gaseous HfCl4(CO), name: carbonyltetrachlorohafnium by ωB97M-V//ωB97X-D3(BJ) -> change in the cation's energy on relaxing from the neutral's geometry -0.99 eV, change in the anion's energy on relaxing from the neutral's geometry -0.97 eV
gaseous IO2, name: iodine dioxide by ωB97M-V//ωB97X-D3(BJ) (remark: spin-contaminated) -> change in the cation's energy on relaxing from the neutral's geometry -0.01 eV
gaseous MoO2Cl, name: chlorodioxomolybdenum by ωB97M-V//ωB97X-D3(BJ) -> change in the cation's energy on relaxing from the neutral's geometry -0.32 eV
gaseous Si(NMe2)4, name: tetrakis(dimethylamino)silane by ωB97M-V//ωB97X-D3(BJ) -> change in the cation's energy on relaxing from the neutral's geometry -0.49 eV
gaseous TaHF2, name: difluorohydridotantalum by ωB97M-V//ωB97X-D3(BJ) (remark: a ground state's spin is unsure) -> change in the cation's energy on relaxing from the neutral's geometry -0.34 eV, change in the anion's energy on relaxing from the neutral's geometry 0.00 eV
gaseous TiOBr2, name: dibromooxotitanium by ωB97M-V//ωB97X-D3(BJ) -> change in the cation's energy on relaxing from the neutral's geometry -0.72 eV, change in the anion's energy on relaxing from the neutral's geometry -0.29 eV
gaseous SiMe3, name: trimethylsilyl radical by ωB97M-V//ωB97X-D3(BJ) -> change in the cation's energy on relaxing from the neutral's geometry -1.04 eV, change in the anion's energy on relaxing from the neutral's geometry -0.56 eV
gaseous AgCl(CO), name: carbonylchlorosilver by ωB97M-V//ωB97X-D3(BJ) -> change in the cation's energy on relaxing from the neutral's geometry -0.15 eV, change in the anion's energy on relaxing from the neutral's geometry -0.36 eV
gaseous CI3, name: triiodomethyl radical by ωB97M-V//ωB97X-D3(BJ) -> change in the cation's energy on relaxing from the neutral's geometry -0.05 eV, change in the anion's energy on relaxing from the neutral's geometry -0.96 eV
gaseous In(MeCp), name: (methylcyclopentadienyl)indium by ωB97M-V//ωB97X-D3(BJ) (remark: a structure keeps a stray imaginary mode) -> change in the cation's energy on relaxing from the neutral's geometry -0.52 eV
gaseous MgCl, name: magnesium monochloride by ωB97M-V//ωB97X-D3(BJ) -> change in the cation's energy on relaxing from the neutral's geometry -0.07 eV, change in the anion's energy on relaxing from the neutral's geometry -0.12 eV
gaseous ZnCl2, name: zinc dichloride by ωB97M-V//ωB97X-D3(BJ) -> change in the cation's energy on relaxing from the neutral's geometry -0.01 eV, change in the anion's energy on relaxing from the neutral's geometry -0.92 eV
gaseous SeH(NEtMe), name: (ethylmethylamido)hydridoselenium by ωB97M-V//ωB97X-D3(BJ) (remark: the ion is at best metastable) -> change in the cation's energy on relaxing from the neutral's geometry -1.28 eV
gaseous ReF4, name: rhenium tetrafluoride by ωB97M-V//ωB97X-D3(BJ) -> change in the cation's energy on relaxing from the neutral's geometry -1.45 eV
gaseous GeH2(iBu), name: dihydrido(isobutyl)germanium by ωB97M-V//ωB97X-D3(BJ) -> change in the cation's energy on relaxing from the neutral's geometry -1.00 eV, change in the anion's energy on relaxing from the neutral's geometry -0.64 eV
gaseous InH2Me, name: dihydrido(methyl)indium by ωB97M-V//ωB97X-D3(BJ) -> change in the cation's energy on relaxing from the neutral's geometry -1.11 eV, change in the anion's energy on relaxing from the neutral's geometry -0.30 eV
gaseous IrCp(CO)(SMe2), name: carbonyl(cyclopentadienyl)(dimethyl sulfide)iridium by ωB97M-V//ωB97X-D3(BJ) -> change in the cation's energy on relaxing from the neutral's geometry -0.32 eV
gaseous InCl2, name: indium dichloride by ωB97M-V//ωB97X-D3(BJ) -> change in the cation's energy on relaxing from the neutral's geometry -1.04 eV, change in the anion's energy on relaxing from the neutral's geometry -0.60 eV
gaseous CF3Br, name: bromotrifluoromethane by ωB97M-V//ωB97X-D3(BJ) (remark: a structure keeps a stray imaginary mode) -> change in the cation's energy on relaxing from the neutral's geometry -0.46 eV
gaseous GeH3(OiPr), name: isopropoxygermane by ωB97M-V//ωB97X-D3(BJ) -> change in the cation's energy on relaxing from the neutral's geometry -0.52 eV
gaseous ClO3, name: chlorine trioxide by ωB97M-V//ωB97X-D3(BJ) -> change in the cation's energy on relaxing from the neutral's geometry -1.14 eV, change in the anion's energy on relaxing from the neutral's geometry -0.69 eV
gaseous InMe3(PMe3), name: trimethyl(trimethylphosphine)indium by ωB97M-V//ωB97X-D3(BJ) -> change in the cation's energy on relaxing from the neutral's geometry -1.07 eV
gaseous CuCp, name: (cyclopentadienyl)copper by ωB97M-V//ωB97X-D3(BJ) -> change in the cation's energy on relaxing from the neutral's geometry -0.10 eV
gaseous YO, name: yttrium monoxide by ωB97M-V//ωB97X-D3(BJ) -> change in the cation's energy on relaxing from the neutral's geometry -0.06 eV, change in the anion's energy on relaxing from the neutral's geometry -0.03 eV